{"compound": "C6H11NO2", "space_group": "P21/c", "method": "r²SCAN+rVV10", "distance to the convex hull [meV atom⁻¹]": 103, "crystal binding energy relative to isolated atoms [eV atom⁻¹]": 4.48, "D_calc [g/cm3]": 1.41}
{"compound": "Sr2Pd3AuGa4", "space_group": "P-4m2", "method": "r2SCAN meta-GGA", "modulus of rigidity (G) [GPa]": 19.7, "modulus of elasticity [GPa]": 54.9, "Poisson's ratio σ": 0.39, "D_calc [g/cm3]": 7.93, "bulk modulus B [GPa]": 84.8, "elastic anisotropy (universal index)": 1.9}